Simulation summary

Q: What does HSE06 give for TaMnCoAl [F-43m, #216] (at 3 gigapascals)?
A: The theoretical electronic band gap is 1.50 eV.

Task: estimate the HISS result for ScNi₄Cu [F-43m, #216] (at 6 gigapascals).
Answer: wavenumber of the lowest-lying optical phonon at the Brillouin zone centre (negative if imaginary) 124.5 cm⁻¹

Task: estimate the PBEsol result for BaCa2Sr3F6 [C2/m].
Answer: average volume per atom 23.6 A^3/atom

Task: estimate the HSE06 result for AlB₃NAs₃ [Pm, #6] (remark: without LO-TO splitting).
Answer: highest optical phonon frequency at Γ 977 cm⁻¹

Task: estimate the r2SCAN+rVV10 result for TiVS2Te2 [P-6m2].
Answer: theoretical electronic band gap 0.00 eV

Task: estimate the PBEsol result for Zr₄PtGa [I422, #97].
Answer: average volume per atom 19.7 A^3/atom

Q: What does N12 give for NaLuO2 [P63/mmc] (at 2 GPa)?
A: The theoretical smallest direct gap is 4.099 eV.

Task: estimate the SevenNet-l3i5 (machine-learned potential) result for Sc₃Ni₂Cd [P4/mmm, #123].
Answer: average volume per atom 18.3 A^3/atom

Q: What does mTASK give for Ga₃Al₄Sb₇ [I-4m2, #119]?
A: The average electron effective mass is 0.13 mₑ.

Q: What does PBEsol give for Na₆AgAuO₂ [P-6m2, #187]?
A: The wavenumber of the lowest-lying optical phonon at the Brillouin zone centre (negative if imaginary) is -34.88 cm⁻¹.

Q: What does PET-OMAD-S (machine-learned potential) give for SrMg2InSn [I4mm] (+5.4% shear strain between [110] and [001])?
A: The wavenumber of the lowest-lying optical phonon at the Brillouin zone centre (negative if imaginary) is 63.37 cm⁻¹.

Task: estimate the PBEsol result for BeMgGeTe4 [I-4].
Answer: average electron effective mass 0.28 mₑ

Q: What does LDA give for Ga₄AlP₂N₂Sb [Imm2, #44] (remark: doubtful: it includes the strain energy of another functional's geometry)?
A: The formation energy from the elements is -0.37 eV atom⁻¹.

Q: What does PBEsol give for Sc₂SeTe [R3m, #160]?
A: The ρ × λ (directional average) is 23.10 10⁻¹⁶ Ω m², the (ρλ)_ab is 20.60 10⁻¹⁶ Ω m², the ρλ figure of merit for c-axis transport is 30.51 10⁻¹⁶ Ω m², the Poisson's ratio from the Hill-averaged bulk and shear moduli is 0.263, the aggregate compressional wave velocity VP is 4.972 km/s and the aggregate shear-wave velocity VS is 2.818 km/s.

Q: What does r2SCAN+rVV10 give for Pb₂TeCl₂ [R-3m, #166]?
A: The orientationally averaged effective hole mass (harmonic average) is 0.988 mₑ.

Task: estimate the r2SCAN result for NbWPt₂ [Pmmm, #47].
Answer: EPC constant λ 0.685 and electron mean free path at 300 K 5.349 nm

Task: estimate the PBEsol result for MnFe₃Co₂Ni₂ [C222, #21] (remark: doubtful).
Answer: mixing enthalpy with respect to I-4m2 Mn₂CoNi and I-4m2 Fe₂CoNi 21.39 meV per atom, Poisson's ratio from the Hill-averaged bulk and shear moduli 0.280, aggregate compressional wave velocity VP 5.823 km/s, aggregate shear-wave velocity VS 3.217 km/s and ΘD (elastic) 485.6 K

Task: estimate the HSE06 result for Rb₂TeCl₄I₂ [I4/m, #87] (lattice fixed to that of Cs₂TeCl₄I₂).
Answer: theoretical smallest direct gap 2.725 eV

Q: What does PBEsol give for Ba₃HfTi₂O₉ [P-3m1, #164] (remark: doubtful)?
A: The orientationally averaged effective hole mass (harmonic average) is 1.170 mₑ.

Task: estimate the HSE06 result for Zn₂Cd₃HgO₆ [P1, #1].
Answer: theoretical electronic band gap 0.89 eV

Q: What does PBEsol give for Ag₂HgSiTe₄ [I-42m, #121]?
A: The formation energy from the elements is -0.06 eV atom⁻¹.

Q: What does r2SCAN give for Ge₃N₂O₃ [Cmcm, #63]?
A: The theoretical smallest direct gap is 2.407 eV.

Q: What does SevenNet-0 (machine-learned potential) give for BaCaZnSb₂ [Cmc2₁, #36]?
A: The arithmetic mean of the Voigt and Reuss shear moduli is 11.86 GPa, the Hill-averaged Young's modulus is 31.60 GPa, the Poisson's ratio from the Hill-averaged bulk and shear moduli is 0.332, the aggregate compressional wave velocity VP is 3.064 km/s, the aggregate shear-wave velocity VS is 1.537 km/s and the ΘD (elastic) is 161.4 K.

Task: estimate the PBEsol result for SnO2 [Pmn21] (remark: doubtful).
Answer: average distance from each atom to its closest neighbor 2.032 Å

Task: estimate the HSE06 result for PbZn3SeTe3 [Pmm2] (on the lattice of PbCd3SeTe3).
Answer: theoretical electronic band gap 1.48 eV

Task: estimate the MACE-MPA-0+D3(BJ) (machine-learned potential) result for Te3Se5O18 [R3].
Answer: arithmetic mean of the Voigt and Reuss shear moduli 17.47 GPa, Hill-averaged Young's modulus 46.24 GPa, maximum phonon frequency at Γ (simulation cell) 766.0 cm⁻¹, mixing enthalpy with respect to R-3 Te₄O₉ and R-3 Se₄O₉ 35.30 meV per atom and Poisson's ratio from the Hill-averaged bulk and shear moduli 0.323

Q: What does HSE06 give for Cs₂K₂TiTe₄ [C222, #21]?
A: The theoretical smallest direct gap is 2.526 eV.

Task: estimate the r2SCAN result for LaScCu₂O₂Te₂ [P4mm, #99].
Answer: average electron effective mass 0.87 mₑ

Q: What does PBEsol give for SrCaCdAsP [Cmc2₁, #36] (remark: doubtful)?
A: The εs is 19.0.

Task: estimate the r2SCAN result for Cu2GeTe3 [Imm2] (+2% biaxial strain in the (010) plane, other dimensions held).
Answer: average distance from each atom to its closest neighbor 2.602 Å, minimum first-shell coordination distance d_min of Cu 2.594 Å and longest Cu bond length in the first coordination shell 2.601 Å

Q: What does r2SCAN give for Ga5PAs4 [Imm2]?
A: The wavenumber of the lowest-lying optical phonon at the Brillouin zone centre (negative if imaginary) is 68.73 cm⁻¹, the orientation-averaged phonon thermal conductivity at 300 K is 32.71 W m⁻¹ K⁻¹ and the average κL at 300 K (isotopically pure) is 33.32 W m⁻¹ K⁻¹.
Experimentally, GaP0.2As0.8 (alloy, F-43m) has a thermal conductivity of 0.2 W/(cm K), or 20 W/(m K) (polycrystal, 273 K, Te-, Se- or Si-doped, n = 2-4e18 cm-3).

Q: What does vdW-DF give for La₂Cu₂GeAl [P-6m2, #187] (lattice fixed to that of La₂Cu₂GeSn)?
A: The theoretical electronic band gap is 0.00 eV.